formula, symmetry, case, theory, remark, result, experiment
Ni3Si4(001) surface, C2/m, t_film = 13.5 Å, PET-OMat-S (machine-learned potential), -, surface energy γ 1.5 J/m^2, -
monazite-type lanthanum orthoarsenate, P2_1/c, "Si_As defect, 1 in every 4 substituted", PBEsol, -, net spin magnetization integrated over the cell 1 μ_B; maximum site-projected spin moment 0.285 μ_B, -
modified-fluorite ruthenia, -, "Ni_Ru defect, 1 in every 16 substituted", PBEsol, -, electronic DOS in a window of about ±0.4 eV centered on the Fermi energy 0.514 states/eV per atom, -
Sc6Ag5Cu, Immm, "O_i^{0} defect, 24-atom host supercell", HSEsol, -, electronic DOS in a window of about ±0.4 eV centered on the Fermi energy 0.540 states/eV per atom, -
Au2BrI, P4_2cm, "2D sheet, 1-layer", TASK, -, m_e* 1.36 m0, -
Sr2Ti2Bi2OF2, I4/mmm, -, r2SCAN+SOC, -, mean atomic volume 20 Å³/atom, -
Mg2YAg(110) surface, F-43m, t_film = 12.4 Å, SevenNet-0 (machine-learned potential), -, surface energy γ 0.6 J/m^2, -
Sr2MgS3(10-10) surface, P-3m1, t_film = 3.5 Å, LDA, -, calculated E_g 0.7 eV, -
perovskite potassium metatantalate, -, -, revTPSS, -, strong-absorption onset (α = 10 μm⁻¹) 2.989 eV; reflectivity R(λ = 589 nm) 18.78 %; RI at 589 nm 2.530; imaginary refractive index (589 nm) 0.000; RI at 193 nm 0.794; imaginary refractive index (193 nm) 1.463, "refractive index = 2.229 (single crystal, at 633 nm)"
InAlBi2, I-42d, "(110) surface, 9.3 Å film", r²SCAN, -, surface energy γ 0.4 J/m^2, -
NaGaO2, Pna21, "(010) surface, 7.2 Å film", r²SCAN, -, surface energy γ 1.2 J/m^2, -
Ba2CoZnN, P4/mmm, "Ga substituting for Co, 1 in 6", r²SCAN, -, a-axis length 5.737 angstrom; unit cell dimension c 3.757 angstrom; average distance from the dopant site to its 2 nearest neighbors 2.532 angstrom; change in cell volume per atom 4.502 %, -
PaO2, Fm-3m, "Gd substituting for Pa, 1 in 8", PBEsol, -, substitution energy E_sub -0.8 eV, -
HgZn2S3(110) surface, P2_1, t_film = 7.6 Å, r²SCAN, -, surface energy γ 0.4 J/m^2, -
VCo2Ge, I4/mmm, -, r2SCAN+rVV10, -, magnetic moment 0.8 μ_B/atom, -
CuAu-type copper indium disulfide, -, "Cr_In defect, 1 in every 8 substituted", PBEsol, -, net spin magnetization integrated over the cell 2.926 μ_B; maximum site-projected spin moment 2.713 μ_B, -
Be2HgZn3Te6, Cm, -, HSE06, -, calculated largest gap near E_F 1.908 eV; calculated electronic gap between occupied and empty levels 1.908 eV, -
RuPd7, Fm-3m, "V_Ru^{0} defect, Ru-rich case, periodic cell with 32 atoms", MACE-MPA-0 (machine-learned potential), -, formation energy 0.3 eV, -
NbPo2H, R3m, "2D sheet, 3 monolayers", HISS, -, ionization potential (IP) 4.7 eV, -
Zr3Pd12In, P4/mmm, "V_Zr^{0} defect (site 1 of 2), 32-atom simulation cell, with respect to the elemental phases", optB88-vdW, doubtful: it includes the strain energy of another functional's geometry, formation energy 4.4 eV, -
K2NaCrF6, Fm-3m, "(110) surface, 8.8 Å film", r2SCAN+rVV10, -, magnetic moment 0.3 μ_B/atom, -
TaWSi4, P4/mmm, "(110) surface, 4.6 Å film", PBEsol, -, surface energy γ 2.4 J/m^2, -
LiSrP(11-20) surface, P-6m2, t_film = 6.4 Å, HSE06, -, calculated E_g (direct) 0.688 eV, -
TiTaMoIr, -, "(110) film, about 9 Å thick, with Ni for the outermost Ir", HSE06, -, vacuum work function 4.6 eV, -